First-principles data

Compound & Theory & Remark & Relative energy of substitutional H, referenced to the most stable H state there [eV] & Energy difference between interstitial H and the most stable state of H there [eV] \\
\hline
GB diffusion of H in fcc Ir, Σ9 (221)[1$\bar{1}$0] symmetric tilt boundary & RPBE & the same calculation in r2SCAN missed its lab check & 1.10 & 0.00 \\
intragranular diffusion of H in bulk Mo & r2SCAN & this method missed its lab check & 2.03 & 0.00 \\
intragranular diffusion of H in bulk W & r2SCAN & this method missed its lab check & 2.30 & 0.00 \\